DFT results

Formula	Symmetry	Case	Theory	Theoretical energy band gap [eV]
Rb2NiF5	P4/mmm, No. 123	NM calculation	WC	0.0
NiBiF5	C2/c, No. 15	++−− spin pattern	HSE06	5.4
InGa6N4As3	R3m, No. 160	(0001) biaxial strain, ε = +0.5%	HSE06	0.0
LuNiGa5	P4/mmm	+3% biaxial strain in the (001) plane	r2SCAN+SOC	0.0
SbN9	R-3, No. 148	at 2 gigapascals	HSE12s	3.6
PbHg5S2Te4	P3m1	-	r2SCAN	0.0
PtSnMoS6	P3m1, No. 156	in the unit cell of PtSnMoSe6	HSE06	0.0
Ti5Te4	I4/m	+1.6% biaxial strain in the (100) plane, other dimensions held	PBEsol	0.0